Calculated properties

Q: What does r²SCAN+rVV10 shifted to the HSE06 gap give for C₇HClKNO₄ (space group No. 14)?
A: The refractive index at long wavelengths is 1.90, the electronic permittivity is 3.60, the refractive index at 589 nm is 2.05, the birefringence at long wavelengths is 0.535, the birefringence at 589 nm is 0.632 and the onset of direct absorption at 1 per μm is 2.53 eV.

Task: estimate the r²SCAN shifted to the HSE06 gap result for NaSrCrH₆ (space group No. 216).
Answer: refractive index at long wavelengths 1.79, electronic permittivity 3.20, refractive index at 589 nm 1.83, Abbe number 31, onset of direct absorption at 1 per μm 5.24 eV and calculated onset above band gap 0.42 eV

Task: estimate the r²SCAN+rVV10 shifted to the HSE06 gap result for C₂₆H₄₀O₂ (space group No. 2).
Answer: refractive index at long wavelengths 1.71, electronic permittivity 2.93, refractive index at 589 nm 1.76, birefringence at long wavelengths 0.223, birefringence at 589 nm 0.269 and Abbe number 20

Task: estimate the r²SCAN shifted to the HSE06 gap + SOC result for Na₄Au₂BiP (space group No. 38).
Answer: refractive index at long wavelengths 3.84, electronic permittivity 14.8, refractive index at 589 nm 3.46, birefringence at long wavelengths 1.887, birefringence at 589 nm 1.879 and onset of direct absorption at 1 per μm 0.64 eV

Q: What does r²SCAN shifted to the HSE06 gap give for Li₂PuSbS₄ (space group No. 10)?
A: The refractive index at long wavelengths is 2.76, the electronic permittivity is 7.59, the refractive index at 589 nm is 3.02, the birefringence at long wavelengths is 0.243, the birefringence at 589 nm is 0.302 and the onset of direct absorption at 1 per μm is 2.03 eV.

Q: What does r²SCAN shifted to the HSE06 gap + SOC give for K₅TlF₆ (space group No. 12)?
A: The refractive index at long wavelengths is 1.53, the electronic permittivity is 2.33, the refractive index at 589 nm is 1.55, the birefringence at long wavelengths is 0.000, the birefringence at 589 nm is 0.001 and the Abbe number is 40.

Q: What does r²SCAN+U+rVV10 shifted to the HSE06 gap give for Rb₂PbNiCl₆ (space group No. 225)?
A: The refractive index at long wavelengths is 1.88, the electronic permittivity is 3.53, the refractive index at 589 nm is 1.95, the Abbe number is 15, the onset of direct absorption at 1 per μm is 3.43 eV and the calculated onset above band gap is 0.09 eV.

Task: estimate the r²SCAN shifted to the HSE06 gap + SOC result for KTlI₂ (space group No. 166).
Answer: refractive index at long wavelengths 2.04, electronic permittivity 4.17, refractive index at 589 nm 2.15, birefringence at long wavelengths 0.001, birefringence at 589 nm 0.006 and Abbe number 13